Simulation summary

We ran HSE06 on Al on In's site with added H near the interface of amorphous HfO2 on amorphous In2O3 (3.0 Å into the amorphous In2O3 from interface 1) (remark: one site in one model; the glass itself may hold the carrier; this method missed its lab check) and found that its E(+3/+1) − EV, with EV of amorphous In2O3 is 1.46 eV.